Simulation summary

As2Te (P-3m1), neutral vacant arsenic site (site 1 of 3), cell size N_atoms = 63
functional: rev-vdW-DF2
remark: doubtful
total spin moment per cell: 0.001 Bohr magnetons
highest spin magnetic moment among all atomic sites: 0.000 Bohr magnetons

Cl2HLa (P63/mmc), neutral vacant lanthanum site, cell size N_atoms = 32
functional: MVS
total spin moment per cell: 1 Bohr magnetons

Al2InP3 (P3m1), substitutional germanium impurity at the aluminum site (site 4 of 4), 1-in-16 replacement
functional: WC
remark: doubtful: the moment doesn't fit the electron count, so bands are partly filled on this k-mesh
total spin moment per cell: 0.556 Bohr magnetons
highest spin magnetic moment among all atomic sites: 0.059 Bohr magnetons

CrN2W (Cm), substitutional molybdenum impurity at the chromium site, 1-in-8 replacement
functional: HSE12s
total spin moment per cell: 2.003 Bohr magnetons
highest spin magnetic moment among all atomic sites: 3.159 Bohr magnetons

ordered Hg0.75Zn0.25Te (R3m), substitutional vanadium impurity at the zinc site, 1-in-4 replacement
functional: DFT (r2SCAN)
total spin moment per cell: 2.926 Bohr magnetons
highest spin magnetic moment among all atomic sites: 2.626 Bohr magnetons

β-CCuNS (P63mc), substitutional tantalum impurity at the copper site, 1-in-8 replacement
functional: PBEsol+SOC
total spin moment per cell: 1.964 Bohr magnetons
maximum magnitude of the site-projected orbital moment: 0.113 Bohr magnetons

clinohedrite (CaH2O5SiZn), neutral vacant silicon site, cell size N_atoms = 40
functional: r2SCAN+D3(BJ)
total spin moment per cell: 2 Bohr magnetons
highest spin magnetic moment among all atomic sites: 0.701 Bohr magnetons

BaCaSe3Zn (Cmcm), neutral vacant calcium site, cell size N_atoms = 36
functional: DFT (r2SCAN)
remark: doubtful: the moment doesn't fit the electron count, so bands are partly filled on this k-mesh
total spin moment per cell: 1.752 Bohr magnetons
highest spin magnetic moment among all atomic sites: 0.177 Bohr magnetons

strontium orthostannate (Sr2SnO4) (Cmce), substitutional arsenic impurity at the oxygen site (4-fold site), 1-in-16 replacement
functional: DFT (r2SCAN)
total spin moment per cell: 1 Bohr magnetons
highest spin magnetic moment among all atomic sites: 0.263 Bohr magnetons

haydeeite (Cl2Cu3H6MgO6), substitutional fluorine impurity at the oxygen site, 1-in-18 replacement
functional: N12
total spin moment per cell: 8 Bohr magnetons
highest spin magnetic moment among all atomic sites: 0.581 Bohr magnetons

tetragonal tungsten trioxide (P4/ncc), substitutional magnesium impurity at the tungsten site, 1-in-8 replacement
functional: r2SCAN+rVV10
remark: doubtful: the moment doesn't fit the electron count, so bands are partly filled on this k-mesh
total spin moment per cell: 3.556 Bohr magnetons
highest spin magnetic moment among all atomic sites: 1.119 Bohr magnetons

zinc-blende gallium arsenide (F-43m), substitutional sodium impurity at the gallium site, 1-in-16 replacement
functional: DFT (PBEsol)
remark: doubtful: the moment doesn't fit the electron count, so bands are partly filled on this k-mesh
total spin moment per cell: 0.889 Bohr magnetons
highest spin magnetic moment among all atomic sites: 0.062 Bohr magnetons

ilmenite nickel titanate (R-3), substitutional vanadium impurity at the titanium site, 1-in-8 replacement
functional: mBEEF
remark: not the ground state; doubtful: the run may have ended in a false, metastable or unconverged electronic or spin state
total spin moment per cell: 17 Bohr magnetons

chalcopyrite cadmium germanium arsenide (I-42d), substitutional zirconium impurity at the cadmium site, 1-in-8 replacement
functional: DFT (r2SCAN)
total spin moment per cell: 1.926 Bohr magnetons
highest spin magnetic moment among all atomic sites: 0.797 Bohr magnetons

CoMn2O6, neutral vacant oxygen site (next to 1 Co and 2 Mn) in a sheet, cell size N_atoms = 27
functional: HISS
remark: not the ground state
total spin moment per cell: 21 Bohr magnetons
highest spin magnetic moment among all atomic sites: 2.819 Bohr magnetons

Mg3RhSc4 (P4/mmm), neutral vacant scandium site (12-fold site), cell size N_atoms = 32
functional: r2SCAN+D3(BJ)-ATM
remark: doubtful
total spin moment per cell: 1.798 Bohr magnetons